Simulation summary

formula, system, theory, net magnetic moment μ [μB per atom]
CrPdP, "(101̄0) surface slab, approximately 11 Å thick, with W on the outermost Cr sites", HSE06, 0.58